First-principles data

Zr3RhPt2Zn3 intermetallic in No. 189 was studied in r²SCAN, where its 4d-projected local density of states at the Fermi level per eV per zirconium atom equals 1.01, its 4d-projected local density of states at the Fermi level per eV per rhodium atom equals 0.48, its 5d-projected local density of states at the Fermi level per eV per platinum atom equals 0.17 and its 3d-projected local density of states at the Fermi level per eV per zinc atom equals 0.011.
Within r²SCAN, Eu2Pt2O7 in Fd-3m is found to have a 5d-projected local density of states at the Fermi level per eV per europium atom of 0.014, a 4f-projected local density of states at the Fermi level per eV per europium atom of 1.74, a 5d-projected local density of states at the Fermi level per eV per platinum atom of 0.26 and a 2p-projected local density of states at the Fermi level per eV per oxygen atom of 0.13.
Nd5Mg41 intermetallic in No. 87 was studied in r²SCAN, where its 5d-projected local density of states at the Fermi level per eV per neodymium atom equals 1.03.
ZrTaNi6 intermetallic in No. 187 was studied in r²SCAN, where its 4d-projected local density of states at the Fermi level per eV per zirconium atom equals 0.29, its 5d-projected local density of states at the Fermi level per eV per tantalum atom equals 0.58 and its 3d-projected local density of states at the Fermi level per eV per nickel atom equals 0.31.
Within r²SCAN, AuZn3 intermetallic in No. 59 is found to have a 5d-projected local density of states at the Fermi level per eV per gold atom of 0.051 and a 3d-projected local density of states at the Fermi level per eV per zinc atom of 0.005.
Within r²SCAN, BaZn2 intermetallic in No. 12 is found to have a 5d-projected local density of states at the Fermi level per eV per barium atom of 0.66 and a 3d-projected local density of states at the Fermi level per eV per zinc atom of 0.004.
Bi2MnPtO8 in Cmmm was studied in r²SCAN, where its 6s-projected local density of states at the Fermi level per eV per bismuth atom equals 0.22, its 6p-projected local density of states at the Fermi level per eV per bismuth atom equals 0.029, its 3d-projected local density of states at the Fermi level per eV per manganese atom equals 0.39, its 5d-projected local density of states at the Fermi level per eV per platinum atom equals 0.26 and its 2p-projected local density of states at the Fermi level per eV per oxygen atom equals 0.16.
Within r²SCAN, La4Mg3Ir2 intermetallic in No. 10 is found to have a 5d-projected local density of states at the Fermi level per eV per lanthanum atom of 0.85, a 4f-projected local density of states at the Fermi level per eV per lanthanum atom of 0.080 and a 5d-projected local density of states at the Fermi level per eV per iridium atom of 0.24.
Rb3MnNp2Te6 (rubidium manganese neptunium telluride) in No. 12 was studied in r²SCAN+rVV10, where its 3d-projected local density of states at the Fermi level per eV per manganese atom equals 0.071, its 6d-projected local density of states at the Fermi level per eV per neptunium atom equals 0.054, its 5f-projected local density of states at the Fermi level per eV per neptunium atom equals 0.56, its 5s-projected local density of states at the Fermi level per eV per tellurium atom equals 0.003 and its 5p-projected local density of states at the Fermi level per eV per tellurium atom equals 0.22.
LaAu3In intermetallic in No. 63 was studied in r²SCAN, where its 5d-projected local density of states at the Fermi level per eV per lanthanum atom equals 0.80, its 4f-projected local density of states at the Fermi level per eV per lanthanum atom equals 0.12, its 5d-projected local density of states at the Fermi level per eV per gold atom equals 0.064, its 5s-projected local density of states at the Fermi level per eV per indium atom equals 0.10 and its 5p-projected local density of states at the Fermi level per eV per indium atom equals 0.59.
Cr2RuC in R3m was studied in r²SCAN, where its 3d-projected local density of states at the Fermi level per eV per chromium atom equals 1.01, its 4d-projected local density of states at the Fermi level per eV per ruthenium atom equals 0.68 and its 2p-projected local density of states at the Fermi level per eV per carbon atom equals 0.11.
Within r²SCAN, Ca2CuAuSb2 (calcium copper gold antimonide) in No. 6 is found to have a 3d-projected local density of states at the Fermi level per eV per calcium atom of 0.026, a 3d-projected local density of states at the Fermi level per eV per copper atom of 0.007, a 5d-projected local density of states at the Fermi level per eV per gold atom of 0.006, a 5s-projected local density of states at the Fermi level per eV per antimony atom of 0.00 and a 5p-projected local density of states at the Fermi level per eV per antimony atom of 0.029.